DFT results

* Hf4ZrS6Se4 (space group P3m1), at 1 GPa: rev-vdW-DF2 harmonic average of the effective mass of holes over crystal directions 0.304 m_e
* CsLiTlBi (space group R3m): PBEsol harmonic average of the effective mass of holes over crystal directions 0.344 m_e
* C₁₈H₈N₄O₂ (space group C2/m), under 1 GPa pressure: optB86b-vdW harmonic average of the effective mass of holes over crystal directions 1.831 m_e
* NaBi₂S₃F (space group P2₁/m): PBEsol harmonic average of the effective mass of holes over crystal directions 1.310 m_e, median of the optical transition energies 3.804 eV
* Fr2NaLiTe2 (space group P-4m2): r²SCAN harmonic average of the effective mass of holes over crystal directions 0.858 m_e
* ZnPb₄Te₂Se₃ (space group Cm): r²SCAN (remark: doubtful) harmonic average of the effective mass of holes over crystal directions 0.276 m_e
* NaLiNb₂S₄ (space group P-3m1): mBEEF harmonic average of the effective mass of holes over crystal directions 0.603 m_e
* InAl₄P₄Sb (space group R3m), (0001) in-plane biaxial strain of +3%: SCAN harmonic average of the effective mass of holes over crystal directions 0.284 m_e
* Al5PAs4 (space group Imm2): PBEsol (remark: doubtful: two programs disagree under PBEsol) harmonic average of the effective mass of holes over crystal directions 0.411 m_e
* Al₆Se₅S (space group P3m1), (0001) in-plane biaxial strain of -1.5%: GLLB-SC harmonic average of the effective mass of holes over crystal directions 0.741 m_e
* LiHg₂InSe₂S₂ (space group P-4), (001) in-plane biaxial strain of +2%: rSCAN harmonic average of the effective mass of holes over crystal directions 0.361 m_e
* β-Bi₂O₃, (001) in-plane biaxial strain of +1%: SCAN harmonic average of the effective mass of holes over crystal directions 2.082 m_e